- reactant complex of the gas-phase protolysis Cu(iPr-amd) + CH3OH → Cu(CH3O) + HiPr-amd, singlet; HiPr-amd: N,N'-diisopropylacetamidine, iPr-amd: N,N'-diisopropylacetamidinate: PW6B95-D3(BJ)//ωB97X-D3(BJ) (remark: not checked against measurements) enthalpy relative to the separated reactants at 298 K -81.1 kJ mol⁻¹
- complex of Pt(CH2CHCH2)(SiH3) with SiH3CH2CHCH2 resulting from gas-phase silyl group transfer between Pt(CH2CHCH2)2 and Si2H6, multiplicity: singlet: PW6B95-D3(BJ)//ωB97X-D3(BJ) (remark: not checked against measurements) enthalpy relative to the separated reactants at 298 K -105.0 kJ mol⁻¹
- product complex (PC) of HF(g) + Si(OCH3)(OSiH3)3(g) → CH3OH(g) + SiF(OSiH3)3(g), singlet; second reactant: a molecular model of a methoxy group; surface modeled: silica: PBE0-D3(BJ)//ωB97X-D3(BJ) (remark: not checked against measurements) enthalpy relative to the separated reactants at 298 K -60.3 kJ mol⁻¹
- pre-reactive complex for the protonolysis reaction Al(CH3)2Cl + CH3OH → Al(CH3O)(CH3)2 + HCl in the gas phase, multiplicity: singlet: r2SCAN-D4//ωB97X-D3(BJ) (remark: not checked against measurements) enthalpy relative to the separated reactants at 298 K -96.8 kJ mol⁻¹
- reactant complex of the gas-phase reaction MoH2Cp2 + SiH3NHSiH3 → MoH(N(SiH3)2)Cp2 + H2, singlet; second reactant: a molecular model of an imide bridge; surface modeled: silicon nitride: PW6B95-D3(BJ)//ωB97X-D3(BJ) (remark: not checked against measurements) enthalpy relative to the separated reactants at 298 K -31.1 kJ mol⁻¹
- an intermediate of the gas-phase ligand exchange NbI5 + Al(CH3)3 → Nb(CH3)I4 + Al(CH3)2I, singlet, with both the old and the new bonds: PBE0-D3(BJ)//ωB97X-D3(BJ) (remark: not checked against measurements) enthalpy relative to the separated reactants at 298 K -60.8 kJ mol⁻¹
- product complex of the gas-phase ligand exchange Pt(CH3)2(cod) + AlCl3 → Pt(CH3)(cod)Cl + Al(CH3)Cl2, singlet; cod: 1,5-cyclooctadiene: r2SCAN-D4//ωB97X-D3(BJ) (remark: not checked against measurements) enthalpy relative to the separated reactants at 298 K -93.5 kJ mol⁻¹
- the reactant complex of the gas-phase protolysis Pt(CH3)2(cod) + HCl → Pt(CH3)(cod)Cl + CH4, singlet; cod: 1,5-cyclooctadiene: r2SCAN-D4//ωB97X-D3(BJ) (remark: not checked against measurements) enthalpy relative to the separated reactants at 298 K -33.4 kJ mol⁻¹